NiAuZn (No. 107) was studied in r2SCAN, where its average volume of nickel atoms by Bader partitioning equals 11.7 Å^3, its average volume of gold atoms by Bader partitioning equals 18.0 Å^3 and its average volume of zinc atoms by Bader partitioning equals 11.4 Å^3.

Hf₃FeZn₂ (No. 65) was studied in r2SCAN, where its number of electrons in occupied 5d states per Hf atom equals 3.4, its occupied Hf 5d band centre relative to E_F equals -2.13 eV, its number of electrons in occupied 3d states per Fe atom equals 6.9, its occupied Fe 3d band centre relative to E_F equals -1.86 eV, its number of electrons in occupied 3d states per Zn atom equals 9.9 and its occupied Zn 3d band centre relative to E_F equals -7.41 eV.

Within r2SCAN, Zr4GeC2Bi (P-6m2) is found to have a rigidity modulus of 75.3 GPa, a Young's modulus of 191 GPa, a Poisson's ratio of 0.27, a crystallographic density D_x of 7.87 g/cm^3, a modulus of hydrostatic compression of 136 GPa and a universal elastic anisotropy index of 0.06.

Rb₂NaZrOF₅ (No. 107) was studied in r2SCAN + spin-orbit coupling, where its valence-band spin splitting equals 0.00 meV and its conduction-band spin splitting Δ_c equals 0.00 meV.